{"formula": "theta-Al2O3", "case": "Mg_Al-Mg_Al, ground-state configuration in each charge state", "xc": "DD-r2SCAN", "remark": "the supercell may bias an open shell's anisotropy; not checked against measurements", "slope of the formation energy with tensile biaxial strain in the (001) plane (charge +1, Fermi level at the valence band top) [meV/%]": -355, "slope of the formation energy with tensile strain under uniaxial stress along [100] (charge +1, Fermi level at the valence band top) [meV/%]": -135}
{"formula": "beta-Ga2O3", "case": "Ca_Ga-N_O, ground-state configuration in each charge state", "xc": "DD-r2SCAN", "remark": "the supercell may bias an open shell's anisotropy; not checked against measurements", "slope of the formation energy with tensile biaxial strain in the (001) plane (charge +3, Fermi level at the valence band top) [meV/%]": -226, "slope of the formation energy with tensile strain under uniaxial stress along [100] (charge +3, Fermi level at the valence band top) [meV/%]": 0}
{"formula": "hafnium oxide (HfO2)", "sg": "Pca2_1", "case": "Sr_Hf-Sr_Hf, ground-state configuration in each charge state", "xc": "HSE06", "remark": "the supercell may bias an open shell's anisotropy; not checked against measurements", "slope of the formation energy with tensile biaxial strain in the (001) plane (charge 0) [meV/%]": -451, "slope of the formation energy with tensile strain under uniaxial stress along [100] (charge 0) [meV/%]": -97}
{"formula": "Si2N2O", "sg": "Cmc21", "case": "C on N's site next to N on O's site, in its lowest form at each charge", "xc": "DD-r2SCAN", "remark": "the supercell may bias an open shell's anisotropy; not checked against measurements", "slope of the formation energy with tensile biaxial strain in the (001) plane (charge -1, Fermi level at the valence band top) [meV/%]": -149, "slope of the formation energy with tensile strain under uniaxial stress along [100] (charge -1, Fermi level at the valence band top) [meV/%]": -88}